First-principles data

trigonal BaTi(PO4)2 [P-3m1] by r²SCAN → B/G ratio 2.00, longitudinal sound velocity vL 6.03 km s⁻¹, transverse sound velocity 3.30 km s⁻¹, average sound speed v_avg 3.68 km s⁻¹, Debye temp. 454 K, κL,min 1.2 W/m-K
cubic Sr2MnTiO6 [Fm-3m] by r2SCAN+U → B/G ratio 1.51, longitudinal sound velocity vL 8.10 km s⁻¹, transverse sound velocity 4.81 km s⁻¹, average sound speed v_avg 5.32 km s⁻¹, Debye temp. 704 K, κL,min 1.9 W/m-K
cubic Mn6Ni16P7 [Fm-3m] by r²SCAN (remark: metallic, and in good metals electrons carry most of the heat) → B/G ratio 1.94, longitudinal sound velocity vL 6.60 km s⁻¹, transverse sound velocity 3.64 km s⁻¹, average sound speed v_avg 4.06 km s⁻¹, Debye temp. 540 K, κL,min 1.5 W/m-K
orthorhombic potassium dihydrogen phosphate (KH2PO4) [Fdd2] by r²SCAN → B/G ratio 1.73, longitudinal sound velocity vL 4.68 km s⁻¹, transverse sound velocity 2.67 km s⁻¹, average sound speed v_avg 2.97 km s⁻¹, Debye temp. 385 K, κL,min 1.1 W/m-K [expt.: KH2PO4 (I-42d): longitudinal speed of sound = 5.5 km/s, Debye temperature = 237 K (from elastic constants)]